Computed values

Sb substituting for Si at the (101) twin boundary in MnP-type NiSi, one solute atom per 1.01 nm² by RPBE (remark: not checked against measurements) => segregation energy at the most stable site, relative to a substitutional site in bulk NiSi (negative = favorable segregation) -0.69 eV